First-principles data

SrCaSn3O8 in Cm by r²SCAN => highest Γ-point phonon frequency of the simulation cell 625.9 cm^-1, E_mix (ref. Ca2Sn3O8 and Sr2Sn3O8, both C2/m) 5.640 meV atom⁻¹
Ga3AlAsSb2P in Pm by HISS+SOC => highest Γ-point phonon frequency of the simulation cell 423.0 cm^-1, E_mix (ref. Ga3AlAsSb3 and Ga3AlAsP3, both Pmm2) 20.93 meV atom⁻¹
SnGeSi6 in Cm by GGA-PBEsol => highest Γ-point phonon frequency of the simulation cell 499.7 cm^-1, E_mix (ref. SnSi3 and GeSi3, both C2/m) -0.264 meV atom⁻¹
ZnGa2SiAs2P2 in Fmm2 by GGA-PBEsol => highest Γ-point phonon frequency of the simulation cell 446.3 cm^-1, E_mix (ref. ZnGa2SiAs4 and ZnGa2SiP4, both I-42m) 7.921 meV atom⁻¹
AlGa3O6 in Pc by r²SCAN => highest Γ-point phonon frequency of the simulation cell 756.2 cm^-1, E_mix (ref. Ga2O3 and Al2O3, both Pbcn) 2.606 meV atom⁻¹
Li3NbV2Co3Al3 in #44 by r²SCAN => highest Γ-point phonon frequency of the simulation cell 555.6 cm^-1, E_mix (ref. LiNbCoAl and LiVCoAl, both F-43m) 10.06 meV atom⁻¹
SbSF in #62 by PET-MAD-S 1.6+D3(BJ) (machine-learned potential) => highest Γ-point phonon frequency of the simulation cell 350.1 cm^-1
MgCdSe2 (magnesium cadmium selenide) in #8 by SOGGA => highest Γ-point phonon frequency of the simulation cell 292.2 cm^-1, E_mix (ref. CdSe and MgSe, both F-43m) 1.608 meV atom⁻¹